Computed values

At the WC level, NbAu4 (101) in #87 (film 10.5 angstroms in thickness) shows a D(E) averaged from about 0.2 eV below to about 0.2 eV above EF of 0.662 states/eV per atom.
According to BLYP, CrMo2CN2 (11-20) in #187 (film 8.5 angstroms in thickness) has a D(E) averaged from about 0.2 eV below to about 0.2 eV above EF of 0.503 states/eV per atom.
At the DFT-PBEsol level, a (11-20) film of ScMoC2 (about 8 Å thick (on the ordered crystal's own axes), with Hf for the outermost Sc) shows a D(E) averaged from about 0.2 eV below to about 0.2 eV above EF of 0.571 states/eV per atom, a spin polarisation in the vicinity of the Fermi level of 2.94 % and a largest atomic spin magnetic moment of 0.249 μB.
According to DFT-HSE06, a (110) thin film of Ti3TaNb (~10 Å thick, indexed on the ordered crystal's axes, outermost Nb replaced by Sc) has a D(E) averaged from about 0.2 eV below to about 0.2 eV above EF of 1.034 states/eV per atom.
According to DFT-PBEsol, a (001) film of Fe3Pt2 (about 9 Å thick ({100} on the underlying cubic axes), with Mn for the outermost Fe) has a D(E) averaged from about 0.2 eV below to about 0.2 eV above EF of 0.925 states/eV per atom, a spin polarisation in the vicinity of the Fermi level of -51.82 % and a largest atomic spin magnetic moment of 3.645 μB.
According to N12, MgScPt in #189 has a D(E) averaged from about 0.2 eV below to about 0.2 eV above EF of 0.822 states/eV per atom.
According to WC, Pd4As (101) in #114 (film 7.6 angstroms in thickness) has a D(E) averaged from about 0.2 eV below to about 0.2 eV above EF of 0.618 states/eV per atom.
According to HSE06+D3(BJ), an ultrathin sheet of Pt3TaTeSe7 in #6 (2-layer) has a D(E) averaged from about 0.2 eV below to about 0.2 eV above EF of 0.294 states/eV per atom.
According to DFT-HSE06, the (010) surface of Ca6AgGa5 in Cmmm (7.7 Å film) (remark: doubtful) has a D(E) averaged from about 0.2 eV below to about 0.2 eV above EF of 0.614 states/eV per atom.
At the DFT-PBEsol level, Ca2CuFeO3Se (100) in #129 (film 5.7 angstroms in thickness) shows a D(E) averaged from about 0.2 eV below to about 0.2 eV above EF of 0.321 states/eV per atom and a largest atomic spin magnetic moment of 3.348 μB.
At the DFT-r2SCAN level, a (11-20) thin film of BaLaAu4 (~7 Å thick, indexed on the ordered crystal's axes, outermost Au replaced by Pt) (remark: doubtful) shows a D(E) averaged from about 0.2 eV below to about 0.2 eV above EF of 0.363 states/eV per atom.
At the r2SCAN+rVV10 level, FeCo4 (110) in #87 (film 13.2 angstroms in thickness) shows a D(E) averaged from about 0.2 eV below to about 0.2 eV above EF of 0.791 states/eV per atom, a spin polarisation in the vicinity of the Fermi level of -66.35 % and a largest atomic spin magnetic moment of 2.995 μB.
According to DFT-r2SCAN, BaCuZn2 (11-20) in #166 (film 4.3 angstroms in thickness) has a D(E) averaged from about 0.2 eV below to about 0.2 eV above EF of 0.738 states/eV per atom.
According to DFT (LDA), AuIn2 (311) in #225 (film 9.9 angstroms in thickness) has a D(E) averaged from about 0.2 eV below to about 0.2 eV above EF of 0.413 states/eV per atom.
According to HSE03, Mg3Zn2 in #71 has a D(E) averaged from about 0.2 eV below to about 0.2 eV above EF of 0.279 states/eV per atom.
At the DFT-r2SCAN level, Nb5Se4 (110) in #87 (film 13.9 angstroms in thickness) shows a D(E) averaged from about 0.2 eV below to about 0.2 eV above EF of 0.437 states/eV per atom.
According to DFT-PBEsol, Au5In2Sb2 (11-20) in #164 (film 8.2 angstroms in thickness) has a D(E) averaged from about 0.2 eV below to about 0.2 eV above EF of 0.455 states/eV per atom.
According to DFT-r2SCAN, ZrPd6Au2 (100) in #12 (film 16.8 angstroms in thickness) has a D(E) averaged from about 0.2 eV below to about 0.2 eV above EF of 0.467 states/eV per atom.
According to DFT-r2SCAN, a (100) thin film of LaPdAuGe2 (~9 Å thick, indexed on the ordered crystal's axes, outermost Au replaced by Cd) (remark: doubtful) has a D(E) averaged from about 0.2 eV below to about 0.2 eV above EF of 0.467 states/eV per atom.
At the DFT-HSE06 level, a (001) thin film of WNiSi (~10 Å thick, indexed on the ordered crystal's axes, outermost W replaced by Ti) shows a D(E) averaged from about 0.2 eV below to about 0.2 eV above EF of 0.542 states/eV per atom.
According to DFT-r2SCAN, a (100) thin film of PdAu4Ag3 (approximately 10 Å in thickness, {110}-oriented in the parent tetragonal frame, copper in place of the outermost silver) has a D(E) averaged from about 0.2 eV below to about 0.2 eV above EF of 0.246 states/eV per atom.
At the DFT-r2SCAN level, Pt5Cu (110) in #123 (film 7.8 angstroms in thickness) (remark: doubtful) shows a D(E) averaged from about 0.2 eV below to about 0.2 eV above EF of 1.308 states/eV per atom.
According to DFT-PBEsol, Fe4Pt4Ni (100) in #139 (film 12.1 angstroms in thickness) has a D(E) averaged from about 0.2 eV below to about 0.2 eV above EF of 1.081 states/eV per atom, a spin polarisation in the vicinity of the Fermi level of -51.17 % and a largest atomic spin magnetic moment of 2.956 μB.
At the DFT-PBEsol level, a (001) thin film of Nb2Cu (~9 Å thick, outermost Nb replaced by V) shows a D(E) averaged from about 0.2 eV below to about 0.2 eV above EF of 1.335 states/eV per atom, a spin polarisation in the vicinity of the Fermi level of 16.65 % and a largest atomic spin magnetic moment of 1.381 μB.
According to DFT-HSE06, the (001) surface of AuCu3Al2 in I41/amd (17.2 Å film) has a D(E) averaged from about 0.2 eV below to about 0.2 eV above EF of 0.238 states/eV per atom.
At the MGGAC level, Sc2Co2Zn (100) in #71 (film 5.9 angstroms in thickness) shows a D(E) averaged from about 0.2 eV below to about 0.2 eV above EF of 0.826 states/eV per atom.
At the r2SCAN+D3(BJ) level, LaTe2S in #63 shows a D(E) averaged from about 0.2 eV below to about 0.2 eV above EF of 0.157 states/eV per atom.
According to DFT-r2SCAN, the (010) surface of YPd6Zn5 in Cmmm (6.2 Å film) has a D(E) averaged from about 0.2 eV below to about 0.2 eV above EF of 0.405 states/eV per atom.
According to DFT-PBEsol, the (110) surface of Co2ZnGe in P4/mmm (8.0 Å film) has a D(E) averaged from about 0.2 eV below to about 0.2 eV above EF of 0.858 states/eV per atom.
At the DFT-r2SCAN level, a (001) film of ThN (about 13 Å thick) shows a D(E) averaged from about 0.2 eV below to about 0.2 eV above EF of 0.433 states/eV per atom.
According to r2SCAN+SOC, Ba2SrMg (110) in #99 (film 9.0 angstroms in thickness) has a D(E) averaged from about 0.2 eV below to about 0.2 eV above EF of 1.352 states/eV per atom.
At the DFT-PBEsol level, Ni5Cu (101) in #123 (film 7.2 angstroms in thickness) shows a D(E) averaged from about 0.2 eV below to about 0.2 eV above EF of 1.561 states/eV per atom, a spin polarisation in the vicinity of the Fermi level of -78.23 % and a largest atomic spin magnetic moment of 0.755 μB.